DFT results

## K4Be4AsP3 (Imm2)
hybrid DFT (HSE06) results
calculated band gap: 1.63 eV